Calculated properties

compound, space group, case, functional, remark, principal ¹¹⁹Sn hyperfine value (smallest in size) [MHz], principal ¹¹⁹Sn hyperfine value (middle in size) [MHz], principal ¹¹⁹Sn hyperfine value (largest in size) [MHz]
rutile SnO2, P42/mnm, "Ga on Sn's site, charge 0, spin 1/2, about C2v symmetry, nucleus: Sn with 6 O at 2.05 to 2.09 Å, 4.84 Å from the atom with the most spin, mean of 4 alike", hybrid DFT (HSE06), the isotropic part lacks core polarization, 11.1, 13.1, 13.2